Simulation summary

Formula, Space group, Case, Method, Remark, Energy of the highest transition state relative to the substitutional impurity [eV]
Ta, "Im-3m, no. 229", lithium hopping between interstitial positions, PBEsol on r²SCAN geometries, the same calculation in r2SCAN missed its lab check, 2.51